Within RPBE on rescaled r²SCAN geometries, the Al-F complex (substitutional Al and off-center substitutional F on two Ru sites) in hexagonal Ru (P63/mmc, hexagonal) (supercell of 96 sites, pair distance 1.86 Å, ideal sites 2.65 Å apart, 2 shared host neighbours, F with 2 neighbouring Ru) (remark: the same calculation in r2SCAN missed its lab check on indium's pairs in Cu and Ag; may include binding to the vacancy beside F; the interaction reaches far, so further shells and periodic images may matter) is found to have a binding energy (positive if they attract) of 0.730 eV.
The W-F pair (W on Mo's site and F off-centre on a vacant Mo site) in Mo (Im-3m) (108-site supercell, 3.80 Å apart, on lattice sites 4.46 Å apart, sharing 2 host neighbours, F beside 5 Mo) was studied in r2SCAN meta-GGA (remark: this method missed its lab check on indium's pairs in Cu and Ag; may include binding to the vacancy beside F), where its binding energy (positive if they attract) equals -0.010 eV.